With HSE, we obtain for a (001) slab of Pb2CdS3 (space group Immm) (6.1 Å thick layer) a calculated band gap of 0.48 eV. With HSE06@PBE, we obtain for a (110) slab of ordered CdSe0.5Te0.5 (space group Pmn21) (8.0 Å thick layer) a calculated band gap of 1.73 eV. Calculations on a (100) slab of ZrNbN (space group P4/nmm) (8.2 Å thick layer) with HSE yield a calculated band gap of 0.00 eV. With HSE, we obtain for a (001) film of IrRh2 (about 11 Å thick, with Pt for the outermost Ir) a calculated band gap of 0.00 eV. With TPSSh, we obtain for Ca3Ga2P4 (space group C2/c) a calculated band gap of 1.59 eV. With r²SCAN, we obtain for a (100) slab of Ti3Bi (space group I4/mcm) (10.7 Å thick layer) a calculated band gap of 0.00 eV. Measurements on bulk Ti3Bi (phase not stated) find a band gap of 0 eV (a metal, no gap). With HISS+SOC, we obtain for a (001) slab of LiCdBO3 (space group P-1) (5.5 Å thick layer) a calculated band gap of 5.31 eV. Calculations on a (110) slab of B2PAs (space group I-42d) (6.6 Å thick layer) with HSE yield a calculated band gap of 1.31 eV. With HSE, we obtain for a (100) slab of Ag5Cu3 (space group I4mm) (7.9 Å thick layer) a calculated band gap of 0.00 eV. With MS0, we obtain for a (11-20) slab of Be2Hf (space group P6/mmm) (3.8 Å thick layer) a calculated band gap of 0.00 eV. Calculations on In5GaP6 (space group C2) with r2SCAN+D3(BJ) yield a calculated band gap of 1.25 eV. Calculations on a (100) slab of WPd3 (space group I4/mmm) (7.7 Å thick layer) with GGA-PBEsol yield a calculated band gap of 0.00 eV. With B3PW91, we obtain for BaSrLa2CoTe2O12 (space group R3) a calculated band gap of 4.29 eV. With HSE, we obtain for AgInBi (space group Immm) a calculated band gap of 0.00 eV. With r²SCAN, we obtain for Zr3TiFe2As3 (space group Amm2) a calculated band gap of 0.00 eV. With GGA-PBEsol, we obtain for a (110) slab of Ag2CuAl4 (space group Imm2) (11.3 Å thick layer) a calculated band gap of 0.00 eV. Calculations on a thin (101)-oriented layer of TaAu (roughly 12 Å in thickness, a {111} face of the cubic parent, outermost tantalum substituted with vanadium) with PBEsol+DMFT yield a calculated band gap of 0.00 eV. Calculations on YSe2 (space group P-1) with HSE yield a calculated band gap of 2.39 eV. With r²SCAN, we obtain for a (010) slab of IrP2 (space group P21/c) (14.5 Å thick layer) (remark: doubtful: the gap is so narrow that the bands may be crossed or inverted) a calculated band gap of 0.02 eV. In experiments on bulk IrP2 (P21/c), the optical gap is 1.1 eV (300 K, direct). Calculations on Cu2HgSiSe2Te2 (space group Aem2) with r2SCAN+D3(BJ) yield a calculated band gap of 0.51 eV. With r²SCAN, we obtain for a (100) slab of SrRh2Sn2 (space group I4/mmm) (8.8 Å thick layer) a calculated band gap of 0.00 eV. Calculations on ordered Cs0.25K0.25Na0.5MgBi (space group I4mm) with B1WC yield a calculated band gap of 0.86 eV. With GGA-PBEsol, we obtain for a (10-10) slab of Zr6Al2P (space group P-62m) (6.5 Å thick layer) a calculated band gap of 0.00 eV. Calculations on Ni3AuSn6 (space group C2/m) with HSEsol yield a calculated band gap of 0.00 eV. Calculations on a (100) slab of SrMnGe (space group P4/nmm) (6.0 Å thick layer) with r²SCAN yield a calculated band gap of 0.00 eV. Calculations on a (010) slab of BaScCuSe3 (space group P21/m) (8.0 Å thick layer) with HSE yield a calculated band gap of 2.62 eV. With HSE, we obtain for a (11-20) slab of VHfNbC3 (space group P3m1) (9.4 Å thick layer) a calculated band gap of 0.00 eV. With HSE12s, we obtain for the (11-20) surface of PtCoGe (space group P3m1) (8.1 Å film) a calculated band gap of 0.00 eV. Calculations on a thin (100)-oriented layer of Y2Au2Pb (roughly 8 Å in thickness, outermost Au sites occupied by Cd) with GAM yield a calculated band gap of 0.00 eV. With HSE, we obtain for a (110) slab of VPd2Ag (space group P4/mmm) (3.9 Å thick layer) a calculated band gap of 0.00 eV. Calculations on In2S (space group P31m) with LDA yield a calculated band gap of 0.00 eV. With LDA, we obtain for a (010) slab of ordered In0.5Ga0.5As (space group Pmc21) (21.6 Å thick layer) a calculated band gap of 0.17 eV. In the lab, In0.5Ga0.5As (alloy, F-43m) shows a band gap of 0.72 eV (polycrystal, 300 K, direct, n = 5e16 to 2.5e18 cm-3, photoconductivity).